Simulation summary

[RPBE//rev-vdW-DF2] RhF₅ on Si-terminated RhSi(011) (MnP prototype, axes b < a < c) (remark: the same calculation in rev-vdW-DF2 missed its lab check): E_ads (negative if bound) = -5.47 eV, formation energy relative to Rh(s), HF(g) and H₂(g) = 0.92 eV
[HSE06-D3//r2SCAN+rVV10] CH₃F(ads) on surface-fluorinated monoclinic-phase HfO₂(1̄11) with 18.3 F per 100 Å², non-dissociative adsorption, θ = 0.76 nm⁻² (remark: not checked against measurements; the surface is metastable, as it has a lower form; a bond of the surface opens): adsorption energy E_ads (negative = exothermic) = -0.63 eV
[r2SCAN+rVV10//rev-vdW-DF2] AlHCl₂ on Ir(111) (remark: the same calculation in rev-vdW-DF2 missed its lab check; a bond is so stretched that an adsorbate may be little more than its pieces): E_ads (negative if bound) = -3.62 eV, formation energy relative to Al(s), HCl(g) and H₂(g) = -5.29 eV
[RPA@PBEsol//r2SCAN+rVV10] H₂S/Si(100)-(2×1)-Cl (one Cl bonded to each dimer atom), non-dissociative adsorption, θ = 0.85 nm⁻² (remark: not checked against measurements): adsorption energy E_ads (negative = exothermic) = -0.12 eV
[rev-vdW-DF2//r2SCAN+rVV10] SiCl4 adsorbed on GaN(0001), with H on three in four of the top Ga atoms, non-dissociative adsorption, θ = 0.95 nm⁻² (remark: not checked against measurements; the slab has an unscreened polarization field; at best metastable, as a reacted form is lower in r2SCAN+rVV10; a bond of the surface opens): adsorption energy E_ads (negative = exothermic) = -0.59 eV
[HSE06-D3//r2SCAN+rVV10] Si₂Cl₆ precursor or reactant on a fluorinated α-Al₂O₃(0001) surface with 15.3 bridging fluorine atoms per nm², non-dissociative adsorption, θ = 0.73 nm⁻² (remark: not checked against measurements): adsorption energy E_ads (negative = exothermic) = -0.60 eV
[RPBE-D3//r2SCAN+rVV10] HNiPr₂-adsorbed α-cristobalite SiO₂ (101) surface, 4.9 single silanol groups/nm², non-dissociative adsorption, θ = 0.61 nm⁻² (remark: the same calculation in r2SCAN+rVV10 missed its lab check): adsorption energy E_ads (negative = exothermic) = -0.97 eV
[optB88-vdW//rev-vdW-DF2] CH₂C(NH₂)NH₂ adsorbed on the Ni/Si-terminated NiSi(111) surface (remark: the same calculation in rev-vdW-DF2 missed its lab check): E_ads (negative if bound) = -2.18 eV, ΔE_form with CH₄, NH₃ and H₂ gases as the energy reference = 0.99 eV
[vdW-DF2] HfF4 adsorbed on bare Ru(0001), coverage 0.99 per nm², intact (remark: the same calculation in r2SCAN+rVV10 missed its lab check): adsorption energy E_ads (negative = exothermic) = -0.62 eV
[RPBE-D3//r2SCAN+rVV10] atomic O adsorbed on bare zinc-blende ZnS(110), coverage of 0.82 × 10¹⁴ cm⁻² (remark: the same calculation in r2SCAN+rVV10 missed its lab check; a bond of the surface opens): adsorption energy E_ads (negative = exothermic) = -2.93 eV, Ead referenced to 0.5 O₂ = -0.03 eV
[RPBE-D3//r2SCAN+rVV10] adsorbed CF₄ on bare amorphous InGaZnO₄, non-dissociative adsorption, θ = 0.86 nm⁻² (remark: not checked against measurements; one small patch, and a learned potential made the glass): adsorption energy E_ads (negative = exothermic) = -0.22 eV
[rev-vdW-DF2] MoOCl₄–MoSi₂(110) adsorption system (tetragonal substrate, molybdenum/silicon surface termination) (remark: this method missed its lab check): E_ads (negative if bound) = -4.95 eV, formation energy taking Mo(s), HCl(g), H₂O(g) and H₂(g) as the reference states = -5.75 eV
[r2SCAN+rVV10] AsH₃ on TiN(111) with θ(O) = 1 ML in the next N lattice positions and θ(H) = 1/3 ML on top of the O, non-dissociative adsorption, θ = 1.08 nm⁻² (remark: not checked against measurements; an idealized termination): adsorption energy E_ads (negative = exothermic) = -0.34 eV
[r2SCAN+rVV10//rev-vdW-DF2] H₂O on Ni(111) (remark: the same calculation in rev-vdW-DF2 missed its lab check): E_ads (negative if bound) = -0.59 eV
[rev-vdW-DF2] aniline adsorbed on bare cubic TaN(100), distorted, non-dissociative adsorption, θ = 0.65 nm⁻² (remark: the same calculation in r2SCAN+rVV10 missed its lab check; the thin slab distorts; the surface is metastable, as it has a lower form): adsorption energy E_ads (negative = exothermic) = -2.09 eV
[RPBE-D3//r2SCAN+rVV10] BCl3 adsorbed on hydroxylated wurtzite ZnO(0001), with 5.6 bridging OH per nm², coverage 0.92 per nm², intact (remark: not checked against measurements; the slab has an unscreened polarization field; at best metastable, as a reacted form is lower in r2SCAN+rVV10; a bond of the surface opens): adsorption energy E_ads (negative = exothermic) = -2.44 eV
[rev-vdW-DF2//r2SCAN+rVV10] TiF4 adsorbed on hydroxylated anatase TiO2(001), with 4.7 terminal OH per nm², coverage 0.78 per nm², intact (remark: not checked against measurements; partly dissociated, with a bond stretched by over 18%; the real surface's reconstruction is left out): adsorption energy E_ads (negative = exothermic) = -1.01 eV
[r2SCAN+rVV10] HNMe2 adsorbed on a free monolayer of MoS2, non-dissociative adsorption, θ = 0.72 nm⁻² (remark: not checked against measurements): adsorption energy E_ads (negative = exothermic) = -0.39 eV
[RPBE//rev-vdW-DF2] SiCl3F adsorbed on Ni-terminated δ-Ni2Si(100) (axes b < a < c) (remark: the same calculation in rev-vdW-DF2 missed its lab check): E_ads (negative if bound) = 0.12 eV, ΔE_form (ref. HF(g), SiH₄(g), HCl(g), H₂(g)) = -3.09 eV
[r2SCAN+rVV10//rev-vdW-DF2] SiCl₃F on the silicon-terminated PtSi(011) surface, Miller index referred to axes b < a < c (remark: the same calculation in rev-vdW-DF2 missed its lab check): E_ads (negative if bound) = -0.42 eV, ΔE_form (ref. HF(g), SiH₄(g), HCl(g), H₂(g)) = -4.29 eV
[ωB97M-V//r2SCAN+rVV10] N₂O/H/Si₀.₅Ge₀.₅(100)-(2×1) with 1 ML H, i.e. one H per surface dimer atom, non-dissociative adsorption, θ = 0.82 nm⁻² (remark: not checked against measurements; one random arrangement of the alloy; at best metastable, as a reacted form is lower in r2SCAN+rVV10): adsorption energy E_ads (negative = exothermic) = -0.22 eV
[vdW-DF2] MeOH adsorbed on bare β-Mo2N(001), non-dissociative adsorption, θ = 0.69 nm⁻² (remark: the same calculation in r2SCAN+rVV10 missed its lab check; the surface is metastable, as it has a lower form): adsorption energy E_ads (negative = exothermic) = -0.85 eV
[ωB97M-V//r2SCAN+rVV10] SiCl₄ on the clean (112̄0) surface of 4H-polytype SiC, non-dissociative adsorption, θ = 0.93 nm⁻² (remark: the same calculation in r2SCAN+rVV10 missed its lab check; at best metastable, as a reacted form is lower in r2SCAN+rVV10): adsorption energy E_ads (negative = exothermic) = -0.79 eV
[r2SCAN+rVV10] MoO₂Cl₂ on hydroxylated rutile SnO₂(110) (4.7 terminal OH, 4.7 bridging OH per nm²), non-dissociative adsorption, θ = 0.78 nm⁻² (remark: not checked against measurements; depends on the slab's thickness): adsorption energy E_ads (negative = exothermic) = -1.00 eV
[rev-vdW-DF2] H₂ on Mo(110) precovered with 0.5 ML O in threefold hollow sites, (2×1) cell, non-dissociative adsorption, θ = 0.89 nm⁻² (remark: not checked against measurements): adsorption energy E_ads (negative = exothermic) = -0.04 eV
[optB88-vdW//rev-vdW-DF2] SiH3F adsorbed on Si-terminated NiSi2(111) (remark: the same calculation in rev-vdW-DF2 missed its lab check): E_ads (negative if bound) = -0.29 eV, ΔE_form with HF, SiH₄ and H₂ gases as the energy reference = -1.46 eV
[r2SCAN+rVV10] Ti(OiPr)4 adsorbed on β-Si3N4(0001) with 6.0 OH and 6.0 NH per nm², non-dissociative adsorption, θ = 0.67 nm⁻² (remark: not checked against measurements; the surface is metastable, as it has a lower form): adsorption energy E_ads (negative = exothermic) = -1.37 eV
[HSE06-D3//r2SCAN+rVV10] adsorbed N₂O on hydroxylated bixbyite-type In₂O₃(111), 3.4 bridging OH/nm², non-dissociative adsorption, θ = 0.56 nm⁻² (remark: not checked against measurements): adsorption energy E_ads (negative = exothermic) = -0.38 eV
[optB88-vdW//rev-vdW-DF2] CH3NCH2 adsorbed on Si-terminated ZrSi2(021) (axes c < a < b) (remark: the same calculation in rev-vdW-DF2 missed its lab check): E_ads (negative if bound) = -1.78 eV, ΔE_form with CH₄, NH₃ and H₂ gases as the energy reference = 1.27 eV
[RPBE//rev-vdW-DF2] Al(CH3)3 adsorbed on Al-terminated θ-CuAl2(001) precovered with 1.6 dmap per nm², 1.83 nm² cell, dmap: 1-dimethylamino-2-propoxide (remark: the same calculation in rev-vdW-DF2 missed its lab check on clean surfaces): E_ads (negative if bound) = 0.27 eV
[ωB97M-V//r2SCAN+rVV10] atomic O adsorbed on bare hexagonal La2O3(0001), coverage of 0.83 × 10¹⁴ cm⁻² (remark: not checked against measurements): adsorption energy E_ads (negative = exothermic) = -2.69 eV, Ead referenced to 0.5 O₂ = -0.02 eV
[optB88-vdW//rev-vdW-DF2] Ir(acac)(CO)2 adsorbed on Al/Ir-terminated IrAl(110), acac: acetylacetonate (remark: the same calculation in rev-vdW-DF2 missed its lab check): E_ads (negative if bound) = -2.68 eV, formation energy taking Ir(s), CH₄(g), H₂O(g) and H₂(g) as the reference states = 6.64 eV